Computed values

Pb3SSe2(100) slab in Immm, 4.3 Å slab by PBEsol => surface energy per unit area 0.27 J/m2
Pt(001) slab, 17.6 Å slab by PBEsol => surface energy per unit area 2.27 J/m2; vs experiment: Pt (Fm-3m): mean surface energy = 2.28 J/m² (polycrystal)
HfNbC2(110) slab in P4/mmm, 9.1 Å slab by LDA (remark: doubtful: it includes the strain energy of another functional's geometry) => surface energy per unit area 1.88 J/m2
VGeSi(110) slab in F222, 6.1 Å slab by MACE-MPA-0 (machine-learned potential) => surface energy per unit area 1.57 J/m2
hcp Ir in P63/mmc, (10-10) surface, 9.4 Å film by PET-OMat-S (machine-learned potential) => surface energy per unit area 2.18 J/m2
ordered Mg0.75Zn0.25O(11-20) slab in R-3m, 4.5 Å slab by r²SCAN (remark: doubtful: it includes the strain energy of another functional's geometry) => surface energy per unit area 2.39 J/m2
ordered Hf0.5Zr0.5Si(100) slab in P21/m, 10.6 Å slab by revPBE (remark: doubtful: it includes the strain energy of another functional's geometry) => surface energy per unit area 1.67 J/m2
MgAg(10-10) slab in R-3m, 5.2 Å slab by PBEsol => surface energy per unit area 0.88 J/m2
PdSeS in Pca21, (100) surface, 11.4 Å film by PET-MAD-S 1.6 (machine-learned potential) => surface energy per unit area 0.75 J/m2
InNbO4 in P2/c, (001) surface, 5.1 Å film by LDA => surface energy per unit area 1.48 J/m2
Mn3Ir(0001) slab in P63/mmc, 6.0 Å slab by PBEsol (remark: doubtful) => surface energy per unit area 3.23 J/m2
FeCoNi(100) slab in I4mm, 4.9 Å slab by PBEsol => surface energy per unit area 2.75 J/m2